DFT results

Task: estimate the RPBE on r²SCAN+rVV10 geometries result for (001)-oriented polar orthorhombic Hf0.5Zr0.5O2 (space group Pca2_1) between short-circuited (110)-oriented tungsten electrodes (8 cation planes thick, ordered alloy, bcc W strained to fit the film, abrupt single-domain model, polarization counted from cubic fluorite, polarized from bottom to top, with one added O atom in the bottom electrode, one per 79 Å², neutral cell) (remark: not checked against measurements; the added atom left the layer that it was put in).
Answer: formation energy of the added O (relative to O2 at 0 K, uncorrected) -0.08 eV